Simulation summary

| crystal | symmetry | system | functional | enthalpy of formation [eV atom⁻¹] |
|---|---|---|---|---|
| orthorhombic Cs10Pd3Pt2 | #71 | - | DFT (PBE) | 0.02 |
| TiSe2 | P-3m1 | no spin | DFT (PBE) | -1.12 |